Computed values

## diamond cubic Si [Fd-3m], Al on Si's site next to N on Si's site, charge -1, spin 1/2, about Cs symmetry, nucleus: Si with 4 Si at 2.36 Å, 5.87 Å from the atom with the most spin
PBEsol on HSE06 geometries results
remark: the isotropic part lacks core polarization
isotropic hyperfine interaction with the ²⁹Si nucleus: -18.9 MHz
²⁹Si dipolar hyperfine coupling T (A∥ = a_iso + 2T): -1.73 MHz

## 4H-SiC [P6_3mc, #186], Cr atom occupying a Si lattice site, 4H polytype, charge 0, spin 1, on the quasi-cubic site of Si, about C3v symmetry, nucleus: Si with 4 C at 1.88 to 1.90 Å, 3.12 Å from the atom with the most spin, mean of 3 alike
PBEsol on HSE06 geometries results
remark: the isotropic part lacks core polarization
isotropic hyperfine interaction with the ²⁹Si nucleus: -15.8 MHz
²⁹Si dipolar hyperfine coupling T (A∥ = a_iso + 2T): -1.19 MHz

## α-quartz SiO2, C-C pair (C(O)–C(O)), charge +1, spin 1/2, about C1 symmetry, nucleus: Si with 3 O at 1.60 to 1.61 Å and 1 C at 1.87 Å, 1.87 Å from the atom with the most spin
HSE06 results
remark: this charge is never the stable one; the isotropic part lacks core polarization
isotropic hyperfine interaction with the ²⁹Si nucleus: -38.3 MHz
²⁹Si dipolar hyperfine coupling T (A∥ = a_iso + 2T): -5.14 MHz

## beta-Si3N4 [P6_3/m, #176], Si-on-N antisite, charge 0, spin 1/2, on the N site with 3 Si at a mean 1.73 Å, about C3h symmetry, nucleus: Si with 3 Si at 2.12 Å, part of the defect and with the most spin
HSE06 results
remark: this charge is never the stable one; the isotropic part lacks core polarization
isotropic hyperfine interaction with the ²⁹Si nucleus: -79.2 MHz
²⁹Si dipolar hyperfine coupling T (A∥ = a_iso + 2T): -80.2 MHz

## zincblende SiGe [F-43m, #216], H-vacancy pair (H(i)–V(Si)), an ordered alloy, charge -2, spin 1/2, about Cs symmetry, nucleus: Si with 4 Ge at 2.40 Å, 6.19 Å from the atom with the most spin, mean of 2 alike
PBEsol on HSE06 geometries results
remark: the isotropic part lacks core polarization
isotropic hyperfine interaction with the ²⁹Si nucleus: -7.37 MHz
²⁹Si dipolar hyperfine coupling T (A∥ = a_iso + 2T): -0.84 MHz